Simulation summary

[PBE] TiWC (space group P3m1): volume = 12.6 Å3/atom